{"formula": "substitutional N on the O site in amorphous Ga-Zn-O (Ga:Zn = 5:1)", "case": "at an O site with original bond lengths of 1.81 and 1.92 Å (Ga–O) and 2.02 Å (Zn–O)", "xc": "HSE", "remark": "a learned potential made the glass; not checked against measurements, and a related check on crystals missed; a single hole may be bound too weakly; one site in one model", "(0/+) defect level below the bottom of the conduction band [eV]": 1.53, "(-/0) defect level below the bottom of the conduction band [eV]": 1.51, "(0/+) defect level above the top of the valence band [eV]": 1.87, "(-/0) defect level above the top of the valence band [eV]": 1.88}